Simulation summary

formula & space group & case & functional & result \\
\hline
rhombohedral KIO3 & R-3 & gap: HSE06 & the Bethe-Salpeter equation (on r2SCAN's bands) & BSE binding energy of the lowest singlet exciton 1.756 eV; energy of the first bright exciton relative to the lowest singlet exciton 0.000 meV; energy difference ΔE between the first non-dark singlet state and the lowest singlet state 0.000 meV; total oscillator strength per unit volume of the lowest-energy bright exciton 1.33 per nm³; oscillator strength of the first bright exciton along its strongest polarization direction 2.0 per nm³; singlet–triplet energy gap ΔE_ST 834.9 meV \\
tetragonal Cd2GeS4 & I-42m & - & DFT-PBEsol & volumetric mass density 4.12 g/cm3 \\
Li10Zr6S17 & C2/m & - & DFT-r2SCAN & formation energy -1.71 eV per atom \\
trigonal ordered Sc0.2Ga0.8N & P3m1 & - & r2SCAN+rVV10 & volumetric mass density 5.70 g/cm3; cohesive energy 4.96 eV per atom \\